DFT results

Q: What does the Bethe-Salpeter equation (on r²SCAN's bands, from HSE06's gap) give for Cs2LiYBr6 (Fm-3m) (gap: HSE06)?
A: The first optically allowed excitonic transition energy (using the HSE06 bandgap) is 4.39 eV.

Q: What does r²SCAN, of the electrons alone, at long wavelengths give for lithium orthomolybdate (Li2MoO4) (Fd-3m)?
A: The refraction index is 1.820 and the birefringence is 0.000.

Q: What does r²SCAN, from the optical spectrum give for AuSb4 (R-3m)?
A: The ħω_p (Drude) is 5.35 eV.

Q: What does r²SCAN+rVV10 give for ordered Ta0.5Nb0.5S2 (P-6m2)?
A: The width of the transparency window above the lowest plasmon is 0.71 eV, the hyperbolic bandwidth is 0.04 eV, the C* is 5, the perceptual lightness L* is 61, the CIE a* is 1 and the b* value is -5.

Task: estimate the r²SCAN result for ordered Tl4BSe3Br0.5Cl0.5 (P1).
Answer: average volume per atom 29.8 Å^3/atom

Q: What does r²SCAN give for PaP3 (C2/m)?
A: The E_form is -0.74 eV atom⁻¹.

Q: What does r²SCAN+rVV10 give for PtK2As2 (Cmcm)?
A: The calculated band gap E_g is 0.00 eV.

Q: What does r²SCAN with independent particles and HSE06's gap, at 589 nm give for cuprous azide (CuN3) (I4_1/amd)?
A: The birefringence at 589 nm (if below the direct band gap) is 1.240 and the n at 589 nm (for ħω < direct E_g) is 2.56.